Computed values

compound & symmetry & case & functional & remark & result \\
\hline
SiC & P6_3mc & selenium occupying the silicon site at a triple Shockley fault with (5,3) stacking on the (0001) plane, 4H polytype, Zhdanov numbers counted towards the Si face, charge 0, relative to its cubic site in the bulk & PBEsol on rescaled r2SCAN geometries (VASP) & not checked against measurements; a lower structure may be missing & site energy (0.9 Å from the fault's middle towards the anion face, in cubic stacking) 0.110 eV; site energy (1.6 Å from the fault's middle towards the cation face, in hexagonal stacking) 0.274 eV; site energy (4.1 Å from the fault's middle towards the cation face, in cubic stacking) -0.030 eV \\
Si & P6_3/mmc & Pb substituting for Si at the I3-type (T2) stacking fault on the (0001) plane, charge 0, relative to its site in the bulk & PBEsol on rescaled r2SCAN geometries (VASP) & not checked against measurements & site energy (1.2 Å from the fault's middle, in hexagonal stacking) 0.003 eV; site energy (2.0 Å from the fault's middle, in cubic stacking) 0.061 eV \\
GaAs & F-43m & Sn on As's site at the antiphase boundary on (110), after sliding sideways from the ideal structure, charge -1, relative to its site in the bulk & HSE06 on r2SCAN geometries (VASP) & not checked against measurements; the reference site may not be converged & site energy (1.1 Å from the fault's middle, beside 1 As and 3 Ga) -0.543 eV; site energy (3.0 Å from the fault's middle, beside 4 Ga) 0.085 eV \\
GaP & F-43m & B_Ga at the (110) APB, after sliding sideways from the ideal structure, charge 0, relative to its site in the bulk & r2SCAN (VASP) & not checked against measurements; the reference site may not be converged & site energy (0.9 Å from the fault's middle, beside 3 P and 1 Ga) -0.201 eV; site energy (2.9 Å from the fault's middle, beside 4 P) 0.160 eV; site energy (4.9 Å from the fault's middle, beside 4 P) -0.065 eV; site energy (6.8 Å from the fault's middle, beside 4 P) 0.097 eV \\
Ge & Fd-3m & Cu interstitial at the (111) intrinsic stacking fault, charge +1, relative to its lowest site in the bulk & PBEsol on rescaled r2SCAN geometries (VASP) & not checked against measurements & site energy (0.0 Å from the fault's middle, beside 6 Ge) -0.142 eV \\